crystal & space group & method & result \\
\hline
AgAlTe2 & I-42d & r2SCAN+rVV10 & largest coupling of a longitudinal thickness vibration 0.2 %; largest longitudinal piezoelectric strain coefficient 2.2 pC/N; largest longitudinal piezoelectric stress coefficient 0.10 C/m²; largest transverse coefficient e31,f of a clamped film 0.13 C/m²; largest longitudinal piezoelectric voltage coefficient 26.3 mV m/N; largest harvesting figure e31,f²/ε 0.2 GPa \\
tetragonal Zn$_{3}$MnS$_{4}$ & I$\bar{4}$2m & r2SCAN, with HSE06's ε∞ & largest coupling of a longitudinal thickness vibration 0.3 %; largest longitudinal piezoelectric voltage coefficient 26.9 mV m/N; largest harvesting figure e31,f²/ε 0.3 GPa; largest coupling of a shear thickness vibration 0.7 % \\
gallium(III) arsenide & - & DFT-r2SCAN & largest coupling of a longitudinal thickness vibration 0.4 %; largest longitudinal piezoelectric strain coefficient 2.3 pC/N; largest longitudinal piezoelectric stress coefficient 0.28 C/m²; largest transverse coefficient e31,f of a clamped film 0.24 C/m²; largest longitudinal piezoelectric voltage coefficient 19.0 mV m/N; largest harvesting figure e31,f²/ε 0.5 GPa \\
beta-trilithium phosphate & - & DFT-r2SCAN & largest coupling of a longitudinal thickness vibration 5.3 %; largest longitudinal piezoelectric strain coefficient 6.1 pC/N; largest longitudinal piezoelectric stress coefficient 0.64 C/m²; largest transverse coefficient e31,f of a clamped film 0.52 C/m²; largest longitudinal piezoelectric voltage coefficient 107.7 mV m/N; largest harvesting figure e31,f²/ε 5.1 GPa \\
triclinic Na$_{2}$LiMn(CO$_{3}$)(PO$_{4}$) & P1 & r2SCAN+U, with HSE06's ε∞ & largest coupling of a longitudinal thickness vibration 2.8 %; largest longitudinal piezoelectric voltage coefficient 129.0 mV m/N \\
orthorhombic Ga$_{3}$SiCN$_{3}$ & Pmn2$_{1}$ & DFT-r2SCAN & largest coupling of a longitudinal thickness vibration 0.8 %; largest longitudinal piezoelectric strain coefficient 1.7 pC/N; largest longitudinal piezoelectric stress coefficient 0.59 C/m²; largest transverse coefficient e31,f of a clamped film 0.53 C/m²; largest longitudinal piezoelectric voltage coefficient 18.0 mV m/N; largest harvesting figure e31,f²/ε 3.0 GPa \\
tetragonal Na₂HgGeO₄ & I4̄ & DFT-r2SCAN & largest coupling of a longitudinal thickness vibration 8.4 %; largest longitudinal piezoelectric strain coefficient 16.6 pC/N; largest longitudinal piezoelectric stress coefficient 0.89 C/m²; largest transverse coefficient e31,f of a clamped film 0.94 C/m²; largest longitudinal piezoelectric voltage coefficient 163.4 mV m/N; largest harvesting figure e31,f²/ε 10.2 GPa \\
BaBAsO5 & P3121 & DFT-r2SCAN & largest coupling of a longitudinal thickness vibration 0.2 %; largest longitudinal piezoelectric strain coefficient 1.8 pC/N; largest longitudinal piezoelectric stress coefficient 0.15 C/m²; largest transverse coefficient e31,f of a clamped film 0.27 C/m²; largest longitudinal piezoelectric voltage coefficient 23.6 mV m/N; largest harvesting figure e31,f²/ε 0.9 GPa \\
orthorhombic Cu$_{3}$PSe$_{2}$S$_{2}$ & Pmn2$_{1}$ & DFT-r2SCAN & largest coupling of a longitudinal thickness vibration 0.3 %; largest longitudinal piezoelectric strain coefficient 1.8 pC/N; largest longitudinal piezoelectric stress coefficient 0.21 C/m²; largest transverse coefficient e31,f of a clamped film 0.14 C/m²; largest longitudinal piezoelectric voltage coefficient 16.8 mV m/N; largest harvesting figure e31,f²/ε 0.2 GPa \\
rhombohedral lanthanum yttrium oxide & R3c & DFT-r2SCAN & largest coupling of a longitudinal thickness vibration 5.68 %; largest longitudinal piezoelectric strain coefficient 9.8 pC/N; largest longitudinal piezoelectric stress coefficient 1.23 C/m²; largest transverse coefficient e31,f of a clamped film 0.25 C/m²; largest longitudinal piezoelectric voltage coefficient 51.0 mV m/N; largest harvesting figure e31,f²/ε 0.3 GPa \\
orthorhombic K$_{2}$ZnSi$_{2}$O$_{6}$ & C222$_{1}$ & DFT-r2SCAN & largest coupling of a longitudinal thickness vibration 0.7 %; largest longitudinal piezoelectric strain coefficient 3.3 pC/N; largest longitudinal piezoelectric stress coefficient 0.22 C/m²; largest transverse coefficient e31,f of a clamped film 0.24 C/m²; largest longitudinal piezoelectric voltage coefficient 49.7 mV m/N; largest harvesting figure e31,f²/ε 0.9 GPa \\
orthorhombic Li$_{2}$CdGeO$_{4}$ & Pmn2$_{1}$ & DFT-r2SCAN & largest coupling of a longitudinal thickness vibration 9.7 %; largest longitudinal piezoelectric strain coefficient 11.8 pC/N; largest longitudinal piezoelectric stress coefficient 1.01 C/m²; largest transverse coefficient e31,f of a clamped film 1.10 C/m²; largest longitudinal piezoelectric voltage coefficient 137.0 mV m/N; largest harvesting figure e31,f²/ε 15.9 GPa \\
tetragonal Ca$_{2}$FeAlPO$_{3}$ & P4/nmm & a symmetry test for piezoelectricity & largest coupling of a longitudinal thickness vibration 0.0 %; largest longitudinal piezoelectric strain coefficient 0.0 pC/N; size of the longitudinal piezoelectric coefficient d along c 0.0 pC/N; largest longitudinal piezoelectric stress coefficient 0.00 C/m²; largest transverse coefficient e31,f of a clamped film 0.00 C/m²; largest longitudinal piezoelectric voltage coefficient 0.0 mV m/N \\
AgC3N4H2 & Pna21 & DFT-r2SCAN & largest coupling of a longitudinal thickness vibration 0.8 %; largest longitudinal piezoelectric stress coefficient 0.10 C/m²; largest transverse coefficient e31,f of a clamped film 0.13 C/m²; largest longitudinal piezoelectric voltage coefficient 180.2 mV m/N; largest harvesting figure e31,f²/ε 0.4 GPa; hydrostatic piezoelectric coefficient 9.0 pC/N \\
Mg4MnTe5 & I-4 & r2SCAN+rVV10, with HSE06's ε∞ & largest coupling of a longitudinal thickness vibration 0.5 %; largest longitudinal piezoelectric voltage coefficient 62.9 mV m/N; largest harvesting figure e31,f²/ε 0.3 GPa; largest coupling of a shear thickness vibration 1.4 % \\
orthorhombic LaBiAl$_{2}$O$_{6}$ & Imm2 & DFT-r2SCAN & largest coupling of a longitudinal thickness vibration 10.82 %; largest longitudinal piezoelectric strain coefficient 18.9 pC/N; largest longitudinal piezoelectric stress coefficient 3.49 C/m²; largest transverse coefficient e31,f of a clamped film 2.10 C/m²; largest longitudinal piezoelectric voltage coefficient 35.0 mV m/N; largest harvesting figure e31,f²/ε 7.7 GPa \\
rhombohedral ScSbO$_{3}$ & R3m & DFT-r2SCAN & largest coupling of a longitudinal thickness vibration 17.0 %; largest longitudinal piezoelectric strain coefficient 25.1 pC/N; largest longitudinal piezoelectric stress coefficient 1.58 C/m²; largest transverse coefficient e31,f of a clamped film 1.21 C/m²; largest longitudinal piezoelectric voltage coefficient 173.5 mV m/N; largest harvesting figure e31,f²/ε 11.2 GPa \\
triclinic Gd$_{3}$Y$_{13}$O$_{24}$ & P1 & r2SCAN, with HSE06's ε∞ & largest coupling of a longitudinal thickness vibration 0.0 %; largest longitudinal piezoelectric voltage coefficient 1.3 mV m/N; largest harvesting figure e31,f²/ε 0.0 GPa; largest coupling of a shear thickness vibration 0.0 % \\
Na2MnGeO4 & Pc & r2SCAN, with HSE06's ε∞ & largest coupling of a longitudinal thickness vibration 12.6 %; largest longitudinal piezoelectric voltage coefficient 225.1 mV m/N; largest harvesting figure e31,f²/ε 15.3 GPa; largest coupling of a shear thickness vibration 22.5 % \\
rhombohedral ScAsO$_{3}$ & R3m & DFT-r2SCAN & largest coupling of a longitudinal thickness vibration 7.4 %; largest longitudinal piezoelectric strain coefficient 13.4 pC/N; largest longitudinal piezoelectric stress coefficient 0.98 C/m²; largest transverse coefficient e31,f of a clamped film 0.69 C/m²; largest longitudinal piezoelectric voltage coefficient 138.4 mV m/N; largest harvesting figure e31,f²/ε 5.3 GPa \\
monoclinic Cu$_{2}$ZnIn$_{2}$S$_{5}$ & Cm & DFT-r2SCAN & largest coupling of a longitudinal thickness vibration 0.6 %; largest longitudinal piezoelectric strain coefficient 3.5 pC/N; largest longitudinal piezoelectric stress coefficient 0.27 C/m²; largest transverse coefficient e31,f of a clamped film 0.28 C/m²; largest longitudinal piezoelectric voltage coefficient 33.9 mV m/N; largest harvesting figure e31,f²/ε 0.8 GPa \\
K2V3O8 & P4bm & r2SCAN, with HSE06's ε∞ & largest coupling of a longitudinal thickness vibration 9.8 %; largest longitudinal piezoelectric voltage coefficient 302.3 mV m/N \\